DFT results

Al–I bond-breaking step Al[MeC(NMe)2]I2* → Al[MeC(NMe)2]I* + I* on Al3Sc(111) (mixed Al/Sc termination), Me-amd: N,N'-dimethylacetamidinate; RPBE//rev-vdW-DF2 (remark: an adsorbate has partly split); forward activation barrier from the adsorbed reactant 0.07 eV
the reaction MoI* → Mo* + I* on Si-terminated Mo3Si(110); rev-vdW-DF2; r(Mo···I) of the scissile bond in the transition structure 3.90 Å; magnitude of the TS imaginary frequency with the slab atoms held fixed 40 cm-1; net Bader charge on the adsorbate in the activated complex -0.22 e; ΔE_ZPE‡ for the forward reaction -0.01 eV
adlayer of EtCp on Co(0001), in-plane cell area 0.85 nm²; RPBE//rev-vdW-DF2 (remark: not checked against measurements); average formation energy per adsorbate at a coverage of 1.2 nm⁻², relative to gas-phase CH4 and H2 7.90 eV; average formation energy per adsorbate at a coverage of 2.4 nm⁻², relative to gas-phase CH4 and H2 8.30 eV; average formation energy per adsorbate at a coverage of 3.5 nm⁻², relative to gas-phase CH4 and H2 8.88 eV; average formation energy per adsorbate at a coverage of 4.7 nm⁻², relative to gas-phase CH4 and H2 9.32 eV
amorphous SiO2 with 4.1 OH per nm², reaction O-[C3H9Si]* + Ru(EtCp)2 → O-Ru(EtCp)* + [C3H9Si]EtCp (Ru(EtCp)2 = bis(ethylcyclopentadienyl)ruthenium) at a full inhibitor layer of (diethylamino)trimethylsilane (bound by SiMe3(NEt2) + H* → SiC3H9* + C4H11N; 2.8 per nm²), less one molecule per cell,, 1.45 nm² cell, gas at 10 Pa; transition-state theory on ωB97M-V//r2SCAN+rVV10 (remark: not checked against measurements; a higher saddle may lie on the way; from a constrained structure, not a true saddle; one patch of a glass that a learned potential made; the slab has a lower form; with estimated vibrations); log10 of the net rate per site in s⁻¹ at 150 °C, for this reaction in the absence of competing ones -40.9; log10 of the net rate per site in s⁻¹ at 250 °C, for this reaction in the absence of competing ones -33.6; log10 of the net rate per site in s⁻¹ at 350 °C, for this reaction in the absence of competing ones -28.7
4H-SiC, Co_i defect, 4H polytype, charge 0, spin 1/2, about Cs symmetry, nucleus: Si with 4 C at 1.87 to 1.99 Å and 1 Co at 2.22 Å, 2.22 Å from the atom with the most spin, mean of 2 alike; DD-PBE0 on HSE06 geometries (remark: this charge is never the stable one; the isotropic part lacks core polarization); Fermi-contact hyperfine coupling a for silicon-29 4.83 MHz; A_dip(²⁹Si) (A∥ = A_iso + 2A_dip) -4.65 MHz
bare C54-TiSi2(001), reaction [C4H7O]* + Hf(NMe2)4 → NMe2* + [C4H7O]Hf(NMe2)3* (Hf(NMe2)4 = tetrakis(dimethylamido)hafnium) at a full inhibitor layer of butanal (bound by butanal → C4H7O* + H*; 3.8 per nm²), less one molecule per cell,, 1.57 nm² cell; rev-vdW-DF2//r2SCAN+rVV10 (remark: not checked against measurements; an unconfirmed saddle; the slab has a lower form); ETS relative to the separated reactants 0.18 eV; Ea from the adsorbed state 1.08 eV
amorphous Si3N4 with surface densities of 4.3 NH2 and 4.3 NH per nm², reaction N-H* + HfI4 → N-HfI3* + HI at a full inhibitor layer of butanal (bound by butanal → C4H8O*; 0.9 per nm²), cell footprint 1.16 nm², gas pressure set to 10 Pa; transition-state theory on HSE06-D3(BJ)//r2SCAN+rVV10 (remark: not checked against measurements; its edge-sharing tetrahedra may be unusually reactive; one patch of a glass that a learned potential made; the slab has a lower form; with estimated vibrations); Arrhenius activation energy of the reaction from the adsorbed state at 250 °C 0.53 eV; log10 of the rate constant from the adsorbed state in s⁻¹ at 250 °C 8.0; log10 of the reactive sticking probability at 250 °C 0.0
short-circuited NbN(111)/Zn0.67Mg0.33O(0001)/NbN(111) capacitor with a wurtzite film and Nb-terminated electrodes, single-domain film 8 cation planes thick, less abundant cation ordered in zigzag chains, NbN in the rock-salt structure strained to match the film; r2SCAN+rVV10 (remark: not checked against measurements); bulk value of the average out-of-plane cation–anion polar shift 0.61 Å
Ir self-adatom on Ir(111) with 25 at.% Zn in the outermost layer; r2SCAN+rVV10 (remark: the added element's arrangement is assumed); shortest distance to an Ir atom at the transition state of the lowest-barrier hop 2.35 Å; saddle-point height over the outermost atom of the clean surface, lowest-energy hopping path 1.53 Å; atoms-in-molecules (AIM) charge at the saddle point of the minimum-barrier hop -0.21 e; abs(μ_spin) on the adatom (Hirshfeld, easiest-hop saddle) 0.78 Bohr magnetons
C15 ZrMo2 (No. 227), geometry optimized at the r²SCAN level; HSE06; ⟨vF⟩ 7.37 ×10⁵ m/s
Ru(0001) (clean surface), reaction Ru(tmm)(CO)3 → C7H5O3Ru* + H* (by C-H scission; Ru(tmm)(CO)3 = tricarbonyl(trimethylenemethane)ruthenium) at a full inhibitor layer of bis(dimethylamino)dimethylsilane (bound by SiMe2(NMe2)2 → SiC6H17N2* + ½ H2; 1.9 per nm²), cell footprint 1.57 nm², gas pressure set to 10 Pa; transition-state theory on r2SCAN+rVV10 (remark: not checked against measurements; an unconfirmed saddle; the inhibitors move aside, over an unknown barrier; with estimated vibrations); Arrhenius activation energy of the reaction from the adsorbed state at 250 °C 0.68 eV; log10 of the pre-exponential factor for the reaction from the adsorbed state in s⁻¹ at 250 °C 12.5; log10 of the rate constant from the adsorbed state in s⁻¹ at 250 °C 5.9; decadic logarithm of the reverse reaction rate constant, k in s⁻¹, at 250 °C 5.9; log10 of the reactive sticking probability at 250 °C -7.9
SiI4 adsorbed at the bare (100) facet of TiN, molecular adsorption, coverage 0.86 nm⁻²; rev-vdW-DF2 (remark: the same calculation in r2SCAN+rVV10 missed its lab check; partly dissociated, with a bond stretched by over 18%; at best metastable, as a reacted form is lower in r2SCAN+rVV10); ΔE_ads (negative means binding) -3.17 eV